Computed values

crystal & symmetry & case & functional & onset temperature of the first change in average crystal symmetry in MD heating runs using a DFT-corrected machine-learning potential [K] \\
\hline
BeV₂O₆ & I4/mmm, no. 139 & temperature: 800 & PET-OMAD corrected by PBEsol, by heating in classical dynamics & 75 \\